DFT results

Crystal & Space group & Functional & ΔE$_f$ [eV per atom] \\
\hline
Ti$_2$Sn$_3$O$_{10}$ & P-42$_1$m & hybrid DFT (HSE06) & -2.26 \\
PaN & Fm-3m & DFT (r2SCAN) & -1.78 \\
Ga$_2$SnBi$_2$ & C2/m & r2SCAN+rVV10 & 0.15 \\
Fe7O8 & P-1 & r2SCAN+U & -1.47 \\